{"compound": "W₂MoN₃", "space_group": "P6̄m2, no. 187", "method": "PBE", "D(E) averaged from about 0.4 eV below to about 0.4 eV above E_F [states/eV per atom]": 0.532}
{"compound": "Au4In7Bi", "space_group": "Amm2", "method": "optB86b-vdW", "D(E) averaged from about 0.4 eV below to about 0.4 eV above E_F [states/eV per atom]": 0.354}
{"compound": "NbSSe", "space_group": "P6̄m2, no. 187", "system": "point defect V_{Se}⁰, 24 atoms per supercell", "method": "GFN1-xTB (tight binding)", "D(E) averaged from about 0.4 eV below to about 0.4 eV above E_F [states/eV per atom]": 0.980}
{"compound": "LiPd₂Sn", "space_group": "Fm3̄m, no. 225", "method": "PBEsol", "D(E) averaged from about 0.4 eV below to about 0.4 eV above E_F [states/eV per atom]": 0.414}
{"compound": "WMoO₂S₂", "space_group": "P6̄m2, no. 187", "system": "point defect F_{S}, substituted fraction x = 1/8", "method": "optB88-vdW", "remark": "doubtful: the average over energy may be far from the value at the Fermi level itself, and can even change the other way", "D(E) averaged from about 0.4 eV below to about 0.4 eV above E_F [states/eV per atom]": 0.152}
{"compound": "Heusler LuAu₂In", "system": "point defect Al_{In}, 25% Al substitution", "method": "r²SCAN", "D(E) averaged from about 0.4 eV below to about 0.4 eV above E_F [states/eV per atom]": 0.343}
{"compound": "ZrTiSi2", "space_group": "P21/m", "system": "Ta substituting for Zr, 25% Ta", "method": "PBEsol", "D(E) averaged from about 0.4 eV below to about 0.4 eV above E_F [states/eV per atom]": 0.370}
{"compound": "SiTe₂", "system": "point defect In_{Si} in a sheet, 8.33% In substitution", "method": "PBE", "remark": "doubtful: the k-mesh, or the interpolation on it, may be too coarse", "D(E) averaged from about 0.4 eV below to about 0.4 eV above E_F [states/eV per atom]": 0.508}